DFT results

hexagonal WTiS2Se2 (#187), under biaxial strain of +2.4% in the (0001) plane, other dimensions fixed
functional: r²SCAN+rVV10
theoretical band gap: 0.00 eV

tetragonal ZrRu5Si4 (#123), under +2.25% shear between [001] and [100]
functional: DFT-LDA
theoretical band gap: 0.00 eV

monoclinic La4N2O3 (#12), (001) biaxial strain, ε = +2.4%
functional: r2SCAN meta-GGA
theoretical band gap: 2.00 eV

monoclinic HgN2 (#12), under 0.5 GPa
functional: PBEsol+SOC
theoretical band gap: 0.16 eV

beta-UCdO4, +2.4% strain applied along the [001] axis
functional: DFT (PBEsol)
theoretical band gap: 1.98 eV

monoclinic CaO6Br2 (#15)
functional: HSE06 hybrid DFT
theoretical band gap: 5.60 eV

trigonal HfSn4S4Se6 (#156), (0001) biaxial strain, ε = +2%
functional: HSE06+D3(BJ)
theoretical band gap: 1.40 eV

monoclinic Na6AsPS8 (#6), +2% strain applied along the [001] axis
functional: SG4
theoretical band gap: 2.21 eV

trigonal Zn6SSeTe4 (#156)
functional: HSE06 hybrid DFT
theoretical band gap: 1.48 eV

CuCo4 (I4/m)
functional: PBEsol+DMFT
theoretical band gap: 0.00 eV

MnP-type molybdenum monoarsenide
functional: HSE06 hybrid DFT
theoretical band gap: 0.00 eV

rhombohedral perovskite lanthanum gallate, under +3.6% shear between [0001] and [1-100]
functional: HSE06 hybrid DFT
theoretical band gap: 5.33 eV
experiment: unstrained LaGaO3 (orthorhombic perovskite, Pnma): band gap 4.4 eV

moissanite-6H (silicon carbide), under +2.25% shear between [1-100] and [11-20]
functional: HSE06 hybrid DFT
theoretical band gap: 2.74 eV
experiment: unstrained SiC (6H, P63mc): band gap 3.03 eV

rhombohedral Al2Te3 (aluminum telluride) (#167)
functional: HSE06 hybrid DFT
theoretical band gap: 0.60 eV
experiment: Al2Te3 (phase not stated): band gap 2.5 eV

monoclinic BiNbO4 (bismuth niobate) (#13)
functional: evGW@r²SCAN
theoretical band gap: 3.61 eV
experiment: BiNbO4 (phase not stated): band gap 2.6 eV

Na2AgTl3S6 (C2/m), +2.25% biaxial strain in the (001) plane
functional: DFT (PBEsol)
remark: doubtful: the gap is so narrow that the bands may be crossed or inverted
theoretical band gap: 0.02 eV

tetragonal Ba2SnPbO6 (#123)
functional: optB86b-vdW
theoretical band gap: 0.00 eV

orthorhombic AlOBr (aluminum oxybromide) (#59)
functional: rVV10
theoretical band gap: 3.62 eV

orthorhombic BaSr2O3 (#71), chemically ordered, Immm
functional: RS-DDH+SOC
theoretical band gap: 4.79 eV

rhombohedral C6H18Cr2N12 (#148), under uniaxial strain of +1.6% in the [1-100] direction, other dimensions fixed
functional: r²SCAN0
theoretical band gap: 6.10 eV

rhombohedral NaScAg2Cl6 (#146), under 6 GPa
functional: r²SCAN+rVV10
theoretical band gap: 3.28 eV

NbS2 (P-6m2)
functional: HSE03
theoretical band gap: 0.00 eV
experiment: NbS2 (2H, P63/mmc): band gap 0 eV (a metal, no gap)

orthorhombic Pd7AgCuSn3 (#44), fixed Ni7AgCuSn3 cell
functional: HSE06 hybrid DFT
theoretical band gap: 0.00 eV

triclinic C6H2B2Cl2Se4 (#2), under 2 GPa
functional: HSE06+D3
theoretical band gap: 3.73 eV

monoclinic Ga2Al2NP3 (#8), (100) biaxial strain, ε = +2%
functional: HSE06 hybrid DFT
theoretical band gap: 1.22 eV

triclinic C14H12CoN2O10 (#2), under 8 GPa
functional: SCAN
theoretical band gap: 0.00 eV

orthorhombic Cs4Ca2Cl4IBr3 (#38), +1% strain applied along the [010] axis
functional: RS-DDH
remark: doubtful: differences from other cells or methods may come from unequal k-meshes, smearings or other settings
theoretical band gap: 6.86 eV

monoclinic Sr2YScAu4Zn4 (#12)
functional: HISS
theoretical band gap: 0.00 eV

monoclinic Mn2Pd3Ni (#12), under uniaxial strain of -2.4% in the [010] direction, other dimensions fixed
functional: r2SCAN meta-GGA
theoretical band gap: 0.00 eV

triclinic C4H8N10O8 (#2), (001) biaxial strain, ε = -1.5%
functional: HSE06+D3(BJ)
theoretical band gap: 3.69 eV

triclinic C6H5ClN2 (#2), under 2 GPa
functional: optB86b-vdW
theoretical band gap: 2.39 eV

tetragonal RuTiTaO6 (#102)
functional: SOGGA
theoretical band gap: 0.00 eV